At the r2SCAN+rVV10 level, the reaction O-VO(OiPr)2* → O-VHO(OiPr)* + Me2C=O (β-hydride elimination; following O-H* + VO(OiPr)3 → O-VO(OiPr)2* + iPrOH; the grafted V is bonded to one O of the surface) on α-cristobalite SiO2(101) surface with a single-silanol density of 4.9 nm⁻² (1.63 nm² surface cell) (remark: not checked against measurements) shows a forward reaction barrier, E_a,fwd of 2.00 eV, a ΔE‡_rev (adsorbed products) of 0.32 eV and an E_a,overall incl. desorption (largest energy increase from any state to a later one) of 2.62 eV.

At the HSE06-D3(BJ)//r2SCAN+rVV10 level, the reaction BH3(g) + H* → BH2* + H2(g) (exchange with a surface group; the two bonds swap partners) at a surface Sn atom next to Ge on H-covered Ge(001)-2×1 (2.56 nm² cell) (remark: not checked against measurements; no saddle was found) shows a ΔE‡ (from the adsorbed state) of 1.06 eV.

According to HSE06-D3(BJ)//r2SCAN+rVV10, the etch step *OH + *OH → *O + H2O(g) (H2O forming from OH and a neighbouring OH; once the site has reacted with 2 HF) on bare β-Ga2O3(010) (1.37 nm² cell) (remark: not checked against measurements; a higher saddle may lie on the way; the initial surface may have a lower form; the saddle covers only a later part of the step; the surface is metastable, as it has a lower form) has a kinetic barrier of 1.81 eV.

At the rev-vdW-DF2//r2SCAN+rVV10 level, the reaction SiH3* → SiH2* + H* (decomposition of an adsorbed fragment; the group's H moves to a surface P atom that is three or more bonds from its site, and its Si atom bonds to a surface In atom that is two bonds from its site) at two bonded surface atoms (In-SiH3 and P-H) on otherwise clean InP(110) (1.47 nm² cell) (remark: r2SCAN+rVV10 missed its lab check on barriers) shows a forward reaction barrier, E_a,fwd of 1.30 eV and an E_a,rev of 0.73 eV.

At the HSE06-D3(BJ)//r2SCAN+rVV10 level, the etch step *OH + *OH → *O + H2O(g) (H2O forming from OH and a neighbouring OH; once the site has reacted with 2 HCl) on bare GeO2 rutile (110) (1.07 nm² surface cell) (remark: not checked against measurements; sensitive to the slab's thickness; the initial surface may have a lower form) shows a kinetic barrier of 2.25 eV and a ΔE‡_rev (adsorbed products → TS) of 0.79 eV.

At the RPBE//r2SCAN+rVV10 level, the etch step (*Ge)2GeH2 → the surface without it + GeH2(g) (GeH2 leaving; once the site has reacted with 1 H2) on Ge(111), with one H on each top Ge atom (1.25 nm² cell) (remark: r2SCAN+rVV10 missed its lab check on barriers; a lower path may exist; includes the relief of any strain from the step before; no saddle was found) shows a kinetic barrier of 2.13 eV.

At the RPBE//r2SCAN+rVV10 level, the etch step (*N)2(*NH)Si(NH2) + HF(g) + H2O(g) → (*N)(*NH)SiF(NH2) + *NH + H2O(g) (HF breaking the Si-N back bond (to *N), with H2O as the proton's relay) on a-Si3N4 with 4.3 NH2/nm² and 4.3 NH/nm² (at the Si atom initially coordinated to four N atoms at 1.71, 1.71, 1.81 and 1.85 Å, breaking the 1.81 Å bond, 1.16 nm² supercell) (remark: r2SCAN+rVV10 missed its lab check on barriers; a lower path may exist; its edge-sharing tetrahedra may be unusually reactive; one patch of a glass that a learned potential made; one site of one small amorphous model; the surface is metastable, as it has a lower form) shows a barrier height ΔE‡ above the adsorbed pre-reaction complex of 1.55 eV, a relative TS energy (separated reactants = 0) of 0.53 eV and a ΔE‡_rev (adsorbed products → TS) of 1.22 eV.

According to r2SCAN+rVV10, the reaction Y-O + H2 → Y-H + H-O of one molecule with one Y-O bond in amorphous Y2O3 (at the bond with the lowest transition state found) (remark: barely checked against measurements; a learned potential made the glass; probably about 0.2 eV too low, to judge by coupled cluster on molecules; the search is unsure in glasses with a metal; the molecule may have easier ways to react; includes the molecule's move from another atom, where it may react more easily) has a transition-state energy above the molecule's lowest state beside the bond of 0.09 eV.

At the r2SCAN+rVV10 level, the etch step CHF3(g) → CHF2 (on 1 As) + F (on 1 Ga) (CHF3 breaking its C-F bond) on clean GaAs(110) (1.35 nm² surface cell) (remark: not checked against measurements) shows a barrier height ΔE‡ above the adsorbed pre-reaction complex of 1.20 eV, a relative TS energy (separated reactants = 0) of 0.91 eV, an E_a,rev of 1.59 eV and an overall activation energy (maximum energy increase from any state to any subsequent state) of 1.20 eV.

According to RPBE//r2SCAN+rVV10, the etch step *HfF + HF(g) → *HfF-F + H (on 1 O), where F is shared with Hf (HF splitting its H-F bond; once the site has reacted with 1 HF) on adsorbate-free m-HfO2(-111) (1.31 nm² surface cell) (remark: not checked against measurements; a higher saddle may lie on the way; the saddle covers only a later part of the step) has an activation barrier relative to the initial state of 0.16 eV and a transition-state energy vs. reactants at infinite separation of -0.73 eV.

According to r2SCAN+rVV10, the etch step (*Si)(*SiH)2Si(OH) + H2O(g) + NH3(g) → (*SiH)2Si(OH)2 + *SiH + NH3(g) (H2O breaking the Si-Si back bond, with NH3 as the proton's relay) on H/Si(110) at a coverage of one H on every top-layer Si atom (1.25 nm² surface cell) (remark: this method missed its lab check on barriers; a higher saddle may lie on the way; the saddle covers only a later part of the step) has a barrier height ΔE‡ above the adsorbed pre-reaction complex of 1.54 eV and a relative TS energy (separated reactants = 0) of 0.60 eV.

According to RPBE//r2SCAN+rVV10, the reaction O-H* + ZnEt2 → O-ZnEt* + C2H6 (first ligand exchange) on wurtzite ZnO(10-10), hydroxylated with 3.0 nm⁻² terminal OH, 3.0 nm⁻² bridging OH and 3.0 nm⁻² H2O (1.34 nm² surface cell) (remark: r2SCAN+rVV10 missed its lab check on barriers) has a ΔE‡ (from the adsorbed state) of 0.57 eV, a saddle-point energy relative to the separated reactants of 1.14 eV, a ΔE‡_rev (adsorbed products) of 1.68 eV and an E_a,overall incl. desorption (largest energy increase from any state to a later one) of 1.14 eV.

At the r2SCAN+rVV10 level, the reaction H2O → OH* + H* (dissociative adsorption) on clean Ag(111) (1.15 nm² surface cell) (remark: this method missed its lab check on barriers) shows a ΔE‡ (from the adsorbed state) of 1.65 eV, a saddle-point energy relative to the separated reactants of 1.30 eV, an E_a,rev of 0.48 eV and an overall activation energy, largest rise from any state to a later one of 1.65 eV.

At the r2SCAN+rVV10 level, the reaction B2H6(g) → BH3* + BH3(g) (dissociative adsorption; one BH3 stays on the B atom) at the two atoms of one dimer (bare Ge and bare B) on Ge(001)-(2×1) with all other surface sites capped by H (2.56 nm² surface cell) (remark: this method missed its lab check on barriers; a higher saddle may lie on the way; no saddle was found) shows an activation barrier from the start of the path of 0.61 eV.

At the rev-vdW-DF2 on r2SCAN+rVV10 geometries level, the reaction Si-H + HCl → Si-Cl + H2 of one molecule with one Si-H bond in hydrogenated amorphous silicon, with 10% H (modelled as H12Si108) (at one 1.49 Å bond picked for a low transition state, with the attacked Si bonded to H at 1.49, Si at 2.34, Si at 2.36 and Si at 2.37 Å, and the leaving H to 1 Si) (remark: barely checked against measurements; a learned potential made the glass; other bonds change too; probably about 0.2 eV too low, to judge by coupled cluster on molecules; the highest of 3 saddles; a higher saddle may lie on the way) shows a transition-state energy above the molecule's lowest state beside the bond of 1.12 eV.

According to r2SCAN+rVV10, the reaction Nb-O + HF → Nb-F + H-O of one molecule with one Nb-O bond in amorphous-phase Nb2O5 (one representative bond, d(Nb–O) = 1.9 Å, forming ∠Nb–O–Nb = 106° and 131°, attacked Nb bound to 6 O, leaving O to 3 Nb) (remark: barely checked against measurements; a learned potential made the glass; other bonds change too; probably about 0.2 eV too low, to judge by coupled cluster on molecules; the search is unsure in glasses with a metal; includes the molecule's move from another atom, where it may react more easily; the attacked bond doesn't fully break) has a transition-state energy above the molecule's lowest state beside the bond of 0.61 eV.